Computed values

compound; space group; case; measured; functional; remark; result
Sr3BeN2O; P4/mmm; Li substituting for Be, 1 in 4; -; WC; doubtful: it includes the strain energy of another functional's geometry; substitution energy 2.58 eV
tetragonal In3GaAl4N8; P-4, no. 81; -; -; DSH; -; "calculated widest gap near the Fermi level 3.356 eV; calculated gap between filled and empty levels 3.356 eV"
WAs2; C2/m; substitutional bromine on the arsenic site (6-fold site), 8.33% Br doping; -; r²SCAN+SOC; -; density of states within about 0.4 eV of the Fermi level 0.447 states/eV per atom
monoclinic Al3GaSe6; Cm, no. 8; -; -; PBEsol; -; calculated band gap 1.85 eV
(110)-oriented tetragonal AuSn surface; P4/mmm, no. 123; 19.5 Å thin film; bulk AuSn (B8_1, P63/mmc): band gap = 0 eV (a metal, no gap); PBEsol+D3(BJ); -; calculated band gap 0.00 eV
orthorhombic Ca2CoCu2O5; Cmmm, no. 65; -; -; PBEsol; -; magnetic moment 0.25 μB/atom
(110)-oriented tetragonal FeIr5In4 surface; P4/mmm, no. 123; 8.5 Å thin film; -; MACE-MPA-0 (machine-learned potential); -; surface energy 1.34 J/m2
(11-20)-oriented trigonal GaBAs2 surface; P3m1, no. 156; 11.0 Å thin film; -; HSE06; -; surface energy 0.35 J/m2
half-Heusler ScRhTe; -; substitutional Pd on the Rh site (Pd_{Rh}), 1 of 8 replaced; -; HSE06; -; "calculated widest gap near the Fermi level 0.866 eV; calculated gap between filled and empty levels 0.000 eV"
hexagonal Eu2Ag2PAs; P-6m2, no. 187; neutral missing Ag atom (v_{Ag}) (next to 3 P), 24-site supercell; -; PBEsol; -; "spin polarisation near the Fermi level 98.81 %; net spin moment of the cell 55.02 μB; largest spin moment on one atom 6.550 μB"
MgSn4ZnO6; -; neutral Mg-on-Sn antisite defect (Mg_{Sn}) (site 3 of 4) in a sheet, 36-atom cell, chemical potentials of the pure elements; -; r²SCAN; -; formation energy -2.31 eV
L21 MnCo2Al; -; substitutional Pb on the Mn site (Pb_{Mn}), 1 of 8 replaced; -; BEEF-vdW; -; substitution energy 2.79 eV
HfRhNi4; F-43m; -; -; mBEEF; -; density of states within about 0.4 eV of the Fermi level 1.098 states/eV per atom
tetragonal YAl2; I41/amd, no. 141; -; -; PET-OMat-S (machine-learned potential); -; volume 20.4 Å³/atom
triclinic CdHg4SeS4; P1, no. 1; -; -; Stillinger-Weber (force field); -; "shear modulus (Hill average) 25.78 GPa; Young's modulus (Hill average) 68.16 GPa; highest zone-centre vibration of the computed cell 353.4 cm⁻¹; energy of mixing from CdHg4Se5 and CdHg4S5 in the I-4 structure 1.567 meV/atom; Poisson's ratio (Hill average) 0.322; longitudinal speed of sound in a polycrystal 3.673 km/s"
monoclinic La3ScI4Br4; Cm, no. 8; -; -; r²SCAN+D3(BJ)-ATM; -; "density of states within about 0.4 eV of the Fermi level 0.685 states/eV per atom; energy of mixing from ScIBr and LaIBr in the P21/m structure 7.697 meV/atom"
Sc3InN4; Cmmm; neutral Sc vacancy (site 2 of 3), 32-atom cell; -; r²SCAN; -; "mean outward shift of the defect site's first shell of neighbours 0.153 Å; largest shift of a host atom 0.173 Å"
(010)-oriented monoclinic BaAgBiSe3 surface; P21/m, no. 11; 8.5 Å thin film; -; r²SCAN; -; electron affinity 3.32 eV
trigonal HgAs2; P-3m1, no. 164; substitutional Al on the Hg site (Al_{Hg}), x_Al = 11.1%; -; PBEsol; -; "mean distance from the doped site to its 6 nearest neighbours 2.767 Å; change in volume per atom 8.059 %"
(010)-oriented monoclinic ScZr2Au6 surface; C2/m, no. 12; 15.3 Å thin film; -; r²SCAN+SOC; -; density of states within about 0.2 eV of the Fermi level 0.429 states/eV per atom
monoclinic AlNbO4; C2/m; Cd substituting for Nb, 16.7% Cd; -; r²SCAN; -; "lattice constant a 12.19 Å; lattice constant b 3.783 Å; lattice constant c 6.554 Å; mean distance from the doped site to its 6 nearest neighbours 2.208 Å; change in volume per atom 2.052 %"
WSnS2Se2; Cm; sheet, 2 layers; -; r²SCAN+rVV10; -; cleavage energy 0.36 J/m2
orthorhombic TaVO5; Pmc21, no. 26; neutral vanadium-on-Ta antisite defect, 28-atom cell, chemical potentials of the pure elements; -; SCAN+rVV10; doubtful: it includes the strain energy of another functional's geometry; formation energy 1.63 eV
fcc Fe; Fm-3m; Ag substituting for Fe, 1 in 27; -; SevenNet-0 (machine-learned potential); -; substitution energy 1.23 eV
tetragonal MnNiCd6; P4/mmm, no. 123; -; -; PBEsol+DMFT; -; calculated band gap 0.00 eV
monoclinic Rh3Co7; Cm, no. 8; -; -; r²SCAN; -; "lattice constant a 4.462 Å; lattice constant b 12.95 Å; lattice constant c 4.103 Å"
tetragonal MnCo4Ge6; I-42m, no. 121; -; -; PET-OMat-S (machine-learned potential); -; lowest optical phonon at the zone centre (negative if imaginary) 75.23 cm⁻¹
tetragonal TaAl; I41/amd, no. 141; substitutional Ga on the Al site (Ga_{Al}), 1 of 18 replaced; -; rMS-RPBEl; doubtful: it includes the strain energy of another functional's geometry; substitution energy 0.03 eV
tetragonal CaMg4Sn3; P4/mmm, no. 123; neutral Ca-on-Sn antisite defect (Ca_{Sn}) (8-fold site), 32-atom cell, chemical potentials of the pure elements; -; rev-vdW-DF2; doubtful: it includes the strain energy of another functional's geometry; formation energy 3.18 eV
RbGeO6I; P312; neutral He interstitial, 27-atom cell; -; HSE06; -; largest shift of a host atom 0.036 Å
orthorhombic Ni5Al3; Cmmm, no. 65; -; -; PBEsol; -; calculated band gap 0.00 eV
triclinic Ir6Cu6Al11Ga; P1, no. 1; dopant pair: middle; -; r²SCAN+D3(BJ)-ATM; -; density of states within about 0.4 eV of the Fermi level 0.086 states/eV per atom